DFT results

isolated K atom on a suspended pristine 1T-HfS$_2$ monolayer by rev-vdW-DF2 on r²SCAN+rVV10 geometries (remark: not checked against measurements; may not be converged) -> barrier to pass through the sheet from where it lands 6.40 eV
one F atom on free-standing graphene with a six-atom hole (one ring) whose 6 rim atoms each carry one H by HSE06-D3(BJ) on r²SCAN+rVV10 geometries (remark: r2SCAN+rVV10 missed the one such barrier measured; the top is no saddle, but the path's highest minimum; only between two bound sites, not for getting free; partly strain, at r2SCAN+rVV10's lattice constant) -> barrier to pass through the sheet from where it lands 0.00 eV
single Co atom on free-standing graphene with an N-doped divacancy (4 rim C atoms replaced by N) by r²SCAN+rVV10 (remark: not checked against measurements; the atom falls into the opening, which then holds it; leaving the opening costs more) -> barrier to pass through the sheet from where it lands 0.00 eV
single Au adatom on free-standing pristine monolayer 1H-MoS$_2$ under 4% biaxial tensile strain by r²SCAN+rVV10 (remark: not checked against measurements) -> barrier to pass through the sheet from where it lands 3.00 eV
one Re atom on free-standing graphene with a divacancy by r²SCAN+rVV10 (remark: not checked against measurements; leaving the opening costs more) -> barrier to pass through the sheet from where it lands 1.54 eV
single W atom on S-deficient freestanding monolayer 1T-HfS$_2$, with a closest pair of S atoms removed from the top and bottom surfaces by r²SCAN+rVV10 (remark: not checked against measurements) -> barrier to pass through the sheet from where it lands 1.42 eV
isolated Cu atom on a suspended pristine 1T-ZrS$_2$ monolayer by r²SCAN+rVV10 (remark: not checked against measurements; may not be converged) -> barrier to pass through the sheet from where it lands 2.60 eV
Ru adatom on freestanding 1H-MoS$_2$ (monolayer) with one Mo atom substituted by Re by rev-vdW-DF2 on r²SCAN+rVV10 geometries (remark: not checked against measurements) -> barrier to pass through the sheet from where it lands 3.02 eV